DFT results

We ran r²SCAN on a Re_In center in ZnInGaO₄ (indium gallium zinc oxide) in #160 and found that its rhenium Bader net charge at a total defect charge of +4 is 3.09 e, its rhenium Bader net charge at a total defect charge of +3 is 2.87 e, its rhenium Bader net charge at a total defect charge of +2 is 2.60 e and its rhenium Bader net charge at a total defect charge of +1 is 2.27 e.
When a Re_C center in diamond (carbon) is calculated with r²SCAN, the rhenium Bader net charge at a total defect charge of +1 is 1.40 e, the rhenium Bader net charge at a total defect charge of 0 is 1.13 e and the rhenium Bader net charge at a total defect charge of -1 is 0.87 e.
We ran r2SCAN+rVV10 on a Re_Mo center in 2H-molybdenum ditelluride and found that its rhenium Bader net charge at a total defect charge of +1 is 0.17 e and its rhenium Bader net charge at a total defect charge of 0 is 0.18 e.
When a Re_Mo center in 2H-molybdenum diselenide is calculated with r2SCAN+rVV10, the rhenium Bader net charge at a total defect charge of +1 is 0.71 e, the rhenium Bader net charge at a total defect charge of 0 is 0.71 e and the rhenium Bader net charge at a total defect charge of -1 is 0.66 e.
When a Re_Si center in β-silicon nitride is calculated with r²SCAN, the rhenium Bader net charge at a total defect charge of +2 is 2.26 e, the rhenium Bader net charge at a total defect charge of +1 is 2.07 e, the rhenium Bader net charge at a total defect charge of 0 is 1.77 e, the rhenium Bader net charge at a total defect charge of -1 is 1.44 e, the rhenium Bader net charge at a total defect charge of -3 is 0.82 e and the rhenium Bader net charge at a total defect charge of -4 is 0.68 e.
When Re on Sn's site in rutile SnO2 in P42/mnm is calculated with r²SCAN, the rhenium Bader net charge at a total defect charge of +3 is 3.14 e, the rhenium Bader net charge at a total defect charge of +2 is 2.91 e, the rhenium Bader net charge at a total defect charge of +1 is 2.64 e and the rhenium Bader net charge at a total defect charge of 0 is 2.33 e.
We ran r2SCAN+rVV10 on a Re_Zn center in ZnTe (zinc telluride) (remark: this charge state isn't settled) and found that its rhenium Bader net charge at a total defect charge of +2 is 0.45 e, its rhenium Bader net charge at a total defect charge of -1 is 0.12 e and its rhenium Bader net charge at a total defect charge of -2 is 0.11 e.
We ran r²SCAN on a Re_Ge center in Ge (germanium) and found that its rhenium Bader net charge at a total defect charge of -1 is -0.08 e.
We ran r2SCAN+rVV10 on a Re_W center in 2H-tungsten diselenide in #194 and found that its rhenium Bader net charge at a total defect charge of +1 is 0.70 e, its rhenium Bader net charge at a total defect charge of 0 is 0.70 e and its rhenium Bader net charge at a total defect charge of -1 is 0.64 e.